Calculated properties

With PET-OMat-S (machine-learned potential), we obtain for Pd8Si3Ge in I4mm a mean atomic volume of 15.1 Å3/atom.
With HSE06, we obtain for ordered Sn₀.₁₂₅Ge₀.₁₂₅Si₀.₇₅ in #25 (at 4 GPa) a first-shell Ge bond distance (max.) of 2.381 Å and a volume change of -4.180 %.
With MS-PBEl, we obtain for La2TiInO6 in R-3 an average electron effective mass of 1.63 m_0.
Calculations on ordered In₀.₇₅Ga₀.₂₅N in #215 with HSEsol yield a calculated electronic band gap of 0.89 eV.